First-principles data

Crystal; System; Theory; Remark; Result
amorphous In-Ga-Zn oxide (In:Ga:Zn = 1:3:2); O atom (bonded to 1 In, 1 Ga and 2 Zn at 1.91 to 2.23 Å), defect-free, quenched sample 5; r2SCAN; "such values missed their lab check; a learned potential made the glass"; "¹⁷O NMR quadrupolar coupling parameter C_Q 3.06 MHz; asymmetry parameter η of the electric field gradient tensor 0.71"
amorphous InGaZnO4 of low density (5.24 g/cm³); "O atom (neighbours Ga at 1.81 Å (which has 4 O), Ga at 1.86 Å (3 O), In at 2.39 Å (4 O); 3.21 Å from the defect) at an O vacancy holding one H (charge -1; as H on metal; the missing O was bonded to 2 Ga and 1 Zn; nearest metals Ga at 2.0 Å, Ga at 2.2 Å, In at 2.6 Å, Zn at 2.6 Å and Ga at 3.3 Å)"; r2SCAN; "such values missed their lab check; a learned potential made the glass; it may ionize in a larger cell; metals trap two of the electrons, and in HSE06 such forms are almost never as stable as charge +1"; "¹⁷O NMR quadrupolar coupling parameter C_Q 4.52 MHz; asymmetry parameter η of the electric field gradient tensor 0.51"
non-crystalline In–Ga–Zn oxide with [In]:[Ga]:[Zn] = 1:1:2; "O atom (bonded to 2 In and 1 Ga; 3.40 Å from the defect) at an O vacancy (charge 0; the missing O was bonded to 2 In and 2 Zn; nearest metals Zn at 1.7 Å, In at 1.7 Å, In at 2.3 Å, Zn at 3.0 Å and Ga at 3.5 Å)"; HSE06 on r²SCAN geometries; "such values missed their lab check; a learned potential made the glass; the structure isn't a minimum in HSE06"; ¹⁷O NMR quadrupolar coupling parameter C_Q 3.50 MHz
non-crystalline In–Ga–Zn oxide with [In]:[Ga]:[Zn] = 2:3:1; "O atom (bonded to 1 In and 2 Ga; 3.34 Å from the defect) at interstitial H (charge -1; as a hydroxyl; nearest metals Ga at 2.5 Å, Ga at 2.7 Å, In at 2.8 Å, In at 3.0 Å and Ga at 3.2 Å)"; LAK on r²SCAN geometries; "such values missed their lab check; a learned potential made the glass; it may ionize in a larger cell; metals trap two of the electrons, and in HSE06 such forms are almost never as stable as charge +1"; ¹⁷O NMR quadrupolar coupling parameter C_Q 3.89 MHz
non-crystalline In–Ga–Zn oxide with [In]:[Ga]:[Zn] = 3:1:2; "O atom (bonded to 2 In and 1 Ga; 3.60 Å from the defect) at interstitial H (charge +1; as a hydroxyl; nearest metals Ga at 2.4 Å, In at 2.6 Å, In at 2.6 Å, Zn at 2.7 Å and In at 2.8 Å)"; HSE06 on r²SCAN geometries; "such values missed their lab check; a learned potential made the glass"; ¹⁷O NMR quadrupolar coupling parameter C_Q 5.87 MHz
non-crystalline In–Ga–Zn oxide with [In]:[Ga]:[Zn] = 1:1:4; "O atom (bonded to 1 In and 3 Zn; 3.02 Å from the defect) at an O vacancy (charge 0; the missing O was bonded to 2 In and 2 Zn; nearest metals In at 1.8 Å, In at 2.2 Å, Zn at 2.4 Å, Zn at 3.0 Å and Zn at 3.4 Å)"; HSE06 on r²SCAN geometries; "such values missed their lab check; a learned potential made the glass; it may ionize in a larger cell"; ¹⁷O NMR quadrupolar coupling parameter C_Q 2.47 MHz
amorphous In2O3; O atom (bonded to 4 In at 2.10 to 2.38 Å), defect-free, quenched sample 4; r²SCAN with semicore states; "such values missed their lab check; a learned potential made the glass"; ¹⁷O NMR quadrupolar coupling parameter C_Q -1.38 MHz
amorphous GaZnO_x (Ga/Zn = 1/5); "O atom (bonded to 4 Zn; to 5 Zn without the defect; 3.42 Å from the defect) at an O vacancy (charge 0; the missing O was bonded to 1 Ga and 2 Zn; nearest metals Ga at 1.6 Å, Zn at 1.6 Å, Zn at 1.7 Å, Zn at 3.2 Å and Ga at 3.3 Å)"; r2SCAN; "such values missed their lab check; a learned potential made the glass"; "¹⁷O NMR quadrupolar coupling parameter C_Q -1.84 MHz; asymmetry parameter η of the electric field gradient tensor 0.66"